cubic BiRhSe (P213), V_Se center by HSE06 -> (2+/1+) defect level above the top of the valence band 0.13 eV, (2+/1+) defect level below the bottom of the conduction band 0.57 eV, (1+/0) defect level above the top of the valence band 0.17 eV, (1+/0) defect level below the bottom of the conduction band 0.54 eV
monoclinic Ba2BiSbO6, W_Sb center by r2SCAN with HSE06 band edges (remark: further charges may be stable) -> (1+/0) defect level above the top of the valence band 2.22 eV, (1+/0) defect level below the bottom of the conduction band 0.59 eV
orthorhombic Cd2ZnO3 (Imm2), V_O center, Wyckoff position 2b at (0, 0.5, 0.72) by r2SCAN with HSE06 band edges (remark: further charges may be stable) -> (2+/1+) defect level above the top of the valence band 1.22 eV, (2+/1+) defect level below the bottom of the conduction band 0.04 eV, (1+/0) defect level above the top of the valence band 1.25 eV, (1+/0) defect level below the bottom of the conduction band 0.01 eV
stannite copper zinc germanium selenide (I-42m), Sb_Ge center by HSE06 -> (1+/0) defect level above the top of the valence band 0.55 eV, (1+/0) defect level below the bottom of the conduction band 0.38 eV
orthorhombic Cu2MoO4 (Fddd), V_O center by HSE06 -> (2+/1+) defect level above the top of the valence band 0.31 eV, (2+/1+) defect level below the bottom of the conduction band 2.23 eV, (1+/0) defect level above the top of the valence band 0.47 eV, (1+/0) defect level below the bottom of the conduction band 2.07 eV
Ti0.3333O0.6667 glass, H_i center, site-averaged by HSE06 (remark: this method failed its lab check; a learned potential made the glass; the carrier often lies away from the defect) -> (0/1-) defect level above the top of the valence band 3.68 eV, (0/1-) defect level below the bottom of the conduction band 0.56 eV, (1+/1-) defect level above the top of the valence band 3.62 eV, (1+/1-) defect level below the bottom of the conduction band 0.62 eV
tetragonal Al3AgAs2Te2 (P-4m2), Tb substituting for Ag by HSE06 (remark: further charges may be stable; 4f levels left out) -> (2+/1+) defect level above the top of the valence band 0.98 eV, (2+/1+) defect level below the bottom of the conduction band 0.55 eV
tetragonal Y2Hf2O5Se2 (I4/mmm), N_O center, 8g (0, 0.5, 0.1) by r2SCAN with HSE06 band edges (remark: further charges may be stable) -> (0/1-) defect level above the top of the valence band 0.28 eV, (0/1-) defect level below the bottom of the conduction band 2.82 eV
SrAgP (P63/mmc), interstitial H by HSE06 (remark: further charges may be stable) -> (1+/1-) defect level above the top of the valence band 0.04 eV, (1+/1-) defect level below the bottom of the conduction band 0.85 eV
delta-uranium trioxide, W_U center by r2SCAN with HSE06 band edges (remark: further charges may be stable; The perfect crystal gains by a distortion that a defect or a carrier set off in another calculation, so it is probably unstable at 0 K, and these numbers are for the undistorted form) -> (3+/1+) defect level above the top of the valence band 0.97 eV, (3+/1+) defect level below the bottom of the conduction band 2.28 eV, (1+/0) defect level above the top of the valence band 1.25 eV, (1+/0) defect level below the bottom of the conduction band 1.99 eV
zincblende Ge0.5Si0.5, Ir_Ge center by DD-RSH-CAM -> (1+/0) defect level above the top of the valence band 0.53 eV, (1+/0) defect level below the bottom of the conduction band 0.48 eV, (0/1-) defect level above the top of the valence band 0.74 eV, (0/1-) defect level below the bottom of the conduction band 0.27 eV
monoclinic silicon disulfide (P21/c), Mn_Si center by r2SCAN+rVV10 with HSE06 band edges -> (1+/0) defect level above the top of the valence band 0.63 eV, (1+/0) defect level below the bottom of the conduction band 3.45 eV
rhombohedral LaAlO3 (R-3c), Hf on Al's site next to a vacancy of O by HSE06 -> (3+/2+) defect level above the top of the valence band 2.85 eV, (3+/2+) defect level below the bottom of the conduction band 2.61 eV, (2+/1+) defect level above the top of the valence band 3.48 eV, (2+/1+) defect level below the bottom of the conduction band 1.99 eV, (1+/0) defect level above the top of the valence band 5.03 eV, (1+/0) defect level below the bottom of the conduction band 0.43 eV
beta-lutetium pyrosilicate, O_i center by r2SCAN with HSE06 band edges (remark: further charges may be stable) -> (2+/1+) defect level above the top of the valence band 0.42 eV
stannite CuZn2InS4, V_In center by HSE06 -> (1-/2-) defect level above the top of the valence band 1.07 eV, (1-/2-) defect level below the bottom of the conduction band 0.97 eV, (2-/3-) defect level above the top of the valence band 1.41 eV, (2-/3-) defect level below the bottom of the conduction band 0.63 eV
orthorhombic Cd2ZnS3 (Imm2), Cd_i center by r2SCAN with HSE06 band edges (remark: further charges may be stable) -> (2+/1+) defect level above the top of the valence band 2.25 eV, (2+/1+) defect level below the bottom of the conduction band 0.12 eV, (1+/0) defect level above the top of the valence band 2.34 eV, (1+/0) defect level below the bottom of the conduction band 0.03 eV